- the gas-phase dissociative ionization e⁻ + InH2I → InH2⁺ + I + 2 e⁻: ωB97M-V//ωB97X-D3(BJ) (remark: not checked against measurements) E_th (thermochemical, 0 K) 9.66 eV
- gas-phase dissociative electron attachment e⁻ + Sn(OtBu)4 → Sn(OtBu)3 + OtBu⁻: PBE0-D3(BJ)//ωB97X-D3(BJ) (remark: not checked against measurements) E_th (thermochemical, 0 K) 1.49 eV
- loss of H⁻ from Ti(O)H on gas-phase electron attachment to leave neutral TiO: B2GP-PLYP-D3(BJ)//ωB97X-D3(BJ) (remark: not checked against measurements) E_th (thermochemical, 0 K) 1.91 eV
- electron-attachment-induced fragmentation of vapor-phase AuCl3 into AuCl2⁻ and neutral Cl: PBE0-D3(BJ)//ωB97X-D3(BJ) (remark: not checked against measurements) E_th (thermochemical, 0 K) -2.98 eV